Computed values

| compound | space group | case | method | remark | result |
|---|---|---|---|---|---|
| monoclinic ZrO2 | P21/c | Al on Zr's site next to interstitial H, charge -1, spin 1/2, about C1 symmetry, nucleus: Zr with 7 O at 2.08 to 2.41 Å, with the most spin | PBEsol on HSE06 geometries | not checked against measurements; this charge is never the stable one | ⁹¹Zr nuclear quadrupole coupling constant (NQCC) -32.8 MHz |
| aqueous AlCl2(H2O)-NH2 + HCl reaction (Al–N cleavage, AlN cluster model) | - | route starting with metal binding of the new group, in 1 M pre-associated etchant with 3 extra explicit solvent waters | ωB97M-V/C-PCM//B3LYP-D4 | this method missed its lab check; includes the metal's uptake of water; the metal may hold too few waters | Gibbs free energy of the reactant complex relative to the separated reactants at 25 °C -59.8 kJ mol⁻¹; Gibbs free energy of the first transition state (Al-Cl bond formation) relative to the separated reactants at 25 °C -15.4 kJ mol⁻¹; intermediate free energy referenced to the free reactants (bond not yet broken, entering group other than water bonded to the metal, 25 °C) -39.1 kJ mol⁻¹; free-energy change from the separated reactants to the second transition state (Al–N bond scission accompanied by hydrogen transfer) at 25 °C 24.1 kJ mol⁻¹; G_rel of the product complex (25 °C, reference: infinitely separated reactants) -33.0 kJ mol⁻¹ |
| diamond-cubic Ge | #227 | pair made of a Bi substitutional and a Ga substitutional, at the measured lattice, charge 0, atom: Ge with 1 Ga at 2.40 Å and 3 Ge at 2.44 Å, 2.4 Å from the defect | r2SCAN meta-GGA | - | net Bader charge on Ge in the ground state -0.10 e; defect-induced change in the Bader charge on germanium -0.10 e |
| wurtzite GaN | P63mc | P on N's site next to interstitial Be, charge +1, spin 1/2, about Cs symmetry, nucleus: P with 1 Be at 2.09 Å and 4 Ga at 2.24 to 2.26 Å, part of the defect, 2.09 Å from the atom with the most spin | HSE06 hybrid DFT | this charge is never the stable one; the isotropic part lacks core polarization | eigenvalue of A(³¹P) closest to zero 45.5 MHz; middle principal phosphorus-31 HFC value by magnitude 51.7 MHz; strongest principal phosphorus-31 hyperfine coupling 69.5 MHz |
| non-defect Si-O bond near the interface of a-SiO2 covered by a-Hf0.5Zr0.5O2 | - | 1.5 Å into the amorphous SiO2 from interface 1, total charge 0, reaction: Si-O + H2 → Si-H + H-O | r2SCAN+rVV10 + transition-state theory with a kT/h prefactor | one path at one site in one model; not checked against measurements | common logarithm of the forward rate coefficient in s⁻¹, with zero-point correction, at 125 °C 3.5; common logarithm of the forward rate coefficient in s⁻¹, with zero-point correction, at 400 °C 7.6; log10 of the ZPE-corrected reverse rate constant in s⁻¹ at 125 °C 4.1; log10 of the ZPE-corrected reverse rate constant in s⁻¹ at 400 °C 7.9 |
| a bilayer of GaSe-type Ga2SeTe (Se-Ga-Ga-Te from the bottom) on ZrSe2 in AbC AbbA stacking | - | sites lettered from the bottom, anions in capitals, strained to a common lattice | rev-vdW-DF2 | not checked against measurements; rough, as the gap is nearly or fully closed | VBM relative to the vacuum level above -4.956 eV; CBM energy referenced to the top-surface vacuum level -4.910 eV |
| amorphous mixed oxide of indium, gallium and zinc in the atomic proportions 2:3:1 | - | In atom (bonded to 5 O; to 7 O without the defect; 3.70 Å from the defect) at an O vacancy (charge +2; the missing O was bonded to 1 In, 2 Ga and 1 Zn; nearest metals In at 2.0 Å, Ga at 2.0 Å, Zn at 2.2 Å, Ga at 2.4 Å and Ga at 3.4 Å) | HSE06 on r2SCAN geometries | such values missed their lab check, which had only other elements; a learned potential made the glass; includes a lasting rearrangement of the glass | C_Q(¹¹⁵In) -169 MHz |
| Mo | #229 | C_i–Cl_Mo defect pair, 108-atom host supercell, defects separated by 2.39 Å, no host atom adjacent to both, 5 molybdenum atoms next to the carbon | PBEsol on rescaled r2SCAN geometries | not checked against measurements; the interaction reaches far, so further shells and periodic images may matter | binding energy of the complex (positive if association is favoured) 0.855 eV |